{"compound": "monoclinic GaGeIn₃Te₅", "space_group": "#5", "system": "P_{Te} center (site 5 of 5), 1 in every 15 substituted", "method": "DFT-r2SCAN", "lattice parameter a [angstrom]": 7.457, "b [angstrom]": 21.42, "c [angstrom]": 4.278, "avg. dopant–NN distance (6 neighbors) [angstrom]": 2.700, "ΔV_atom/V_atom [%]": -2.013}
{"compound": "Cu2Sb-type AlGeMn(100)", "space_group": "#129", "system": "9.6 Å thick film", "method": "DFT-PBE", "remark": "doubtful: it includes the strain energy of another functional's geometry", "surface energy γ [J m-2]": 1.37}